Calculated properties

Within r2SCAN, AlN(000-1) with a Mg₂Y overlayer is found to have an interface energy of 1.16 J/m².

Within r2SCAN+rVV10, RbYS₂(10-11) grown on Sm₂O₂S(01-11) is found to have a work of separation of 0.87 J/m², a shortest distance across of 2.26 Å and an interface dipole of -0.82 eV.

a film of TiNb₃O₆(10-11) on InGaSb₂(100) [zincblende (110)] was studied in r2SCAN+rVV10 with HSE06 band edges, where its valence offset (film less substrate) equals -0.55 eV and its conduction offset (film less substrate) equals 0.68 eV.

Al(111) on KCl(110) (rock salt structure) was studied in r2SCAN+rVV10, where its spacing equals 2.93 Å.

Within HSE06+SOC, the junction between In₀.₁₂₅Ga₀.₈₇₅As₀.₁₂₅Sb₀.₈₇₅ and GaSb, (001) orientation, at the in-plane lattice constant of GaSb is found to have an electron barrier from the first layer into the second of 0.210 eV, a hole barrier from the first layer into the second of -0.025 eV, a computed first layer's gap of 0.404 eV and a computed second layer's gap of 0.589 eV.

TiN(001) on a PbWO₄(101) substrate was studied in r2SCAN+rVV10 (remark: this method failed its lab check), where its work of separation equals 0.63 J/m², its work of adhesion (at most twice the metal's surface energy) equals 0.63 J/m² and its contact angle equals 130 degrees.

Within a dielectric-dependent hybrid+SOC, the junction between La₀.₅Y₀.₅Al₀.₇₅Sc₀.₂₅O₃ and YScO₃, (001) orientation, at the in-plane lattice constant of SrTiO₃ (remark: this method failed a lab check: barrier for electrons) is found to have an electron barrier from the first layer into the second of 0.037 eV.

Within r2SCAN, ZnO(10-10) with a TaGe₂ overlayer is found to have an interface energy of 0.13 J/m².